Simulation summary

- Rb3NiO2, (100) film, about 9 Å thick: GGA-PBEsol work function 1.91 eV
- Co5Ni(10-10) surface in P-62m, #189, 3.7 Å film: BEEF-vdW work function 4.55 eV
- PdSnSe3, atomically thin sheet: LDA work function 5.33 eV
- NiGe in P6/mmm, (10-10) surface, 10.0 Å film: r²SCAN work function 4.68 eV
- MoMnAs, (110) film, about 8 Å thick (on the ordered crystal's own axes), with Ti for the outermost Mn: HSE12s (remark: doubtful: this k-mesh is coarse for a metal) work function 3.57 eV
- Ag3Te2(001) surface in P-421m, #113, 15.4 Å film: r2SCAN+SOC work function 5.17 eV
- Ti5CuAl4(101) surface in P4/mmm, #123, 5.5 Å film: GGA-PBEsol work function 3.85 eV
- YAuSi(11-20) surface in P63mc, #186, 8.5 Å film: r²SCAN work function 3.94 eV
- Rh4NiZn, (100)-oriented slab, about 13 Å thick (on the ordered crystal's own axes), with Co for the outermost Ni: r²SCAN (remark: doubtful) work function 5.05 eV
- FePt5(110) surface in P4/mmm, #123, 7.7 Å film: r²SCAN work function 5.34 eV
- MnSi2, (001) film, about 15 Å thick, with Ge for the outermost Si: HSEsol (remark: doubtful) work function 4.68 eV
- ZrTiGe in I4/mmm, (001) surface, 7.4 Å film: HSE06 work function 3.22 eV
- Ni4AgS8 in F-43m, (001) surface, 9.6 Å film: MS-B86bl work function 5.40 eV
- LaAu2ZnAl, (100)-oriented slab, about 8 Å thick, with Ga for the outermost Al: HSE06 work function 3.69 eV
- SrMgAl4(10-10) surface in P6/mmm, #191, 4.0 Å film: HSE06 work function 4.39 eV
- CdBiSb(11-20) surface in P3m1, #156, 10.6 Å film: r²SCAN work function 4.40 eV
- Co2Pt, (001) film, about 11 Å thick, with Fe for the outermost Co: HSE06 work function 4.71 eV
- SrMg5In6, (010)-oriented slab, about 7 Å thick ({110} on the underlying tetragonal axes), with Ga for the outermost In: GGA-PBEsol work function 3.80 eV
- SrCeN2(10-10) surface in R-3m, #166, 10.4 Å film: r2SCAN+D3(BJ) work function 2.87 eV
- Sr2NiCu(11-20) surface in R3m, #160, 8.3 Å film: HSE06 work function 2.63 eV
- SrCuO2, (100)-oriented slab, about 9 Å thick, with Zn for the outermost Cu: GGA-PBEsol work function 2.79 eV
- MgScCu2(110) surface in Fm-3m, #225, 6.7 Å film: optB88-vdW work function 3.31 eV
- Y2ScZr3N6(010) surface in C2/m, #12, 14.7 Å film: LDA work function 2.86 eV
- Nb7Rh6(10-11) surface in R-3m, #166, 4.4 Å film: GGA-PBEsol work function 4.22 eV